DFT results

When ScBC$_2$N$_2$ (R$\bar{3}$m) is calculated with r2SCAN, the density is 2.40 g/cm³, the energy above competing phases is 1005 meV/atom, the cohesive energy is 6.02 eV/atom and the states at Fermi level is 0.19 per eV per atom.
We ran r2SCAN+rVV10 on CsNiBr$_3$ (Pm$\bar{3}$m) and found that its density is 5.20 g/cm³, its energy above competing phases is 77 meV/atom and its cohesive energy is 3.23 eV/atom.
We ran r2SCAN+U on Cs$_3$NiO$_2$(O$_2$)$_2$ (Imma) and found that its density is 3.95 g/cm³ and its energy above competing phases is 19 meV/atom.
When TlMn2CrO6 (Cm) is calculated with r2SCAN+rVV10, the density is 5.53 g/cm³, the energy above competing phases is 13 meV/atom and the cohesive energy is 5.00 eV/atom.
We ran r2SCAN+rVV10 on BiCdO$_2$Br (Amm2) and found that its density is 7.24 g/cm³, its energy above competing phases is 14 meV/atom and its cohesive energy is 3.48 eV/atom.
We ran r2SCAN+U on NaV$_4$O$_8$ (P2$_1$/c) and found that its density is 4.27 g/cm³ and its energy above competing phases is 39 meV/atom.
When ordered W$_{0.5}$Mo$_{0.5}$Cl$_3$ (P2/c) is calculated with r2SCAN+U+rVV10, the density is 4.22 g/cm³ and the energy above competing phases is 0 meV/atom.
When Mg$_2$Hf$_8$Re$_3$Rh$_7$ (R3m) is calculated with PBE, the density is 13.42 g/cm³, the energy above competing phases is 19 meV/atom, the cohesive energy is 6.60 eV/atom and the states at Fermi level is 0.32 per eV per atom.
When Li$_5$CuS$_3$ (Imm2) is calculated with r2SCAN, the density is 2.41 g/cm³, the energy above competing phases is 13 meV/atom and the cohesive energy is 3.58 eV/atom.
We ran r2SCAN on LuYZr$_2$N$_4$ (P4/mmm) and found that its density is 8.11 g/cm³, its cohesive energy is 6.84 eV/atom and its states at Fermi level is 0.21 per eV per atom.
We ran r2SCAN+U on NaNi$_2$O$_4$ (P2$_1$/m) and found that its density is 4.43 g/cm³ and its energy above competing phases is -2 meV/atom.
We ran PBE on SmCrO$_3$ (R$\bar{3}$c) and found that its density is 7.31 g/cm³ and its energy above competing phases is 28 meV/atom. As measured, SmCrO3 (perovskite, Pnma) has a density of 7.352 g/cm³ (from unit-cell volume).
We ran r2SCAN on CsPbSn (C2) and found that its density is 5.36 g/cm³ and its cohesive energy is 2.52 eV/atom.
When Li$_4$CaPb$_2$ (R$\bar{3}$m) (spin-restricted) is calculated with r2SCAN, the density is 5.38 g/cm³, the cohesive energy is 2.43 eV/atom and the states at Fermi level is 0.21 per eV per atom.
When Sr$_2$MnCrO$_6$ (Fm$\bar{3}$m) is calculated with r2SCAN+U, the density is 5.68 g/cm³ and the states at Fermi level is 0.29 per eV per atom.
When Bi$_2$HgTe$_4$ (P6$_3$mc) is calculated with r2SCAN+rVV10, the density is 7.56 g/cm³, the energy above competing phases is 49 meV/atom, the cohesive energy is 2.45 eV/atom and the states at Fermi level is 0.02 per eV per atom.
When Rb2FeTe2 (Ibam) is calculated with r2SCAN, the density is 4.15 g/cm³, the energy above competing phases is 16 meV/atom and the cohesive energy is 2.99 eV/atom.
When Sr2CdBi2 (Cmc21) is calculated with r2SCAN+rVV10, the density is 6.72 g/cm³, the energy above competing phases is -10 meV/atom and the cohesive energy is 2.95 eV/atom.
When AcPtSb (F$\bar{4}$3m) is calculated with optB86b-vdW, the density is 10.50 g/cm³, the energy above competing phases is 129 meV/atom and the states at Fermi level is 0.01 per eV per atom.
When TiTa2Be2 (P4/mbm) (no spin) is calculated with r2SCAN, the density is 10.23 g/cm³, the cohesive energy is 5.76 eV/atom and the states at Fermi level is 1.13 per eV per atom.
We ran r2SCAN+rVV10 on Cs$_4$FeS$_2$I$_2$ (Immm) and found that its density is 4.10 g/cm³, its energy above competing phases is 49 meV/atom and its cohesive energy is 3.29 eV/atom.
We ran r2SCAN on OsReO$_6$ (Fm$\bar{3}$m) and found that its density is 7.50 g/cm³, its energy above competing phases is -15 meV/atom, its cohesive energy is 5.51 eV/atom and its states at Fermi level is 0.18 per eV per atom.
We ran r2SCAN on BaBi$_2$SnS$_5$ (Cmcm) and found that its density is 5.73 g/cm³, its energy above competing phases is 51 meV/atom and its cohesive energy is 3.62 eV/atom.
We ran PBEsol on Rb$_2$KVCl$_5$ (P4/mmm) and found that its density is 2.84 g/cm³.
When LiAlS2 (R32) is calculated with r2SCAN, the density is 1.65 g/cm³, the energy above competing phases is 118 meV/atom and the cohesive energy is 4.13 eV/atom.
When cubic GeTe (Fm$\bar{3}$m) is calculated with r2SCAN+D4, the density is 6.32 g/cm³. As measured, it has a density of 6.14 g/cm³ (halite).
We ran r2SCAN on RbRuSe2 (C2/c, monoclinic) and found that its density is 4.84 g/cm³, its energy above competing phases is 72 meV/atom and its cohesive energy is 3.72 eV/atom.
When RbAgF$_3$ (Pm$\bar{3}$m) is calculated with r2SCAN, the density is 5.05 g/cm³, the cohesive energy is 3.32 eV/atom and the states at Fermi level is 0.28 per eV per atom.
When Li$_3$Fe$_2$SnO$_6$ (P$\bar{1}$) is calculated with r2SCAN+U, the density is 4.95 g/cm³ and the energy above competing phases is 37 meV/atom.
When BiCdO$_2$F (P$\bar{1}$) is calculated with r2SCAN, the density is 7.34 g/cm³ and the cohesive energy is 3.64 eV/atom.
We ran r2SCAN on Cs$_3$TlF$_6$ (R$\bar{3}$c) and found that its density is 4.80 g/cm³, its energy above competing phases is -11 meV/atom and its cohesive energy is 3.59 eV/atom.
We ran PBE on SrRu6AlAs3 (P-6m2) and found that its density is 8.95 g/cm³, its cohesive energy is 5.23 eV/atom and its states at Fermi level is 1.02 per eV per atom.